The (001) surface of Ru2Si in C2/m (16.2 Å film) was studied in hybrid DFT (HSE06), where its E_vac − EF equals 4.42 eV.
tetragonal CaNi2Cu4 (101) in I4/mmm (film thickness 7.6 Å) was studied in vdW-DF-cx, where its E_vac − EF equals 4.49 eV.